Simulation summary

## Ga_Si near the SiO2/GaN heterointerface on the polar faces, interface 2 between GaN (N face, (000-1)) and amorphous SiO2, 1.3 Å into the SiO2, mixed site with 1 N and 3 O neighbours
HSE06 results
remark: one site in one model; a metastable level; this method missed its lab check
trap energy E_T − E_V for the 0/-1 transition, with respect to the GaN valence band: 0.72 eV
energy from the 0/-1 defect transition level up to the GaN CBM: 2.49 eV
(0/-1) charge transition level above the VBM of amorphous SiO2: 1.76 eV
trap level (0/-1) below E_C of a-SiO2: 5.71 eV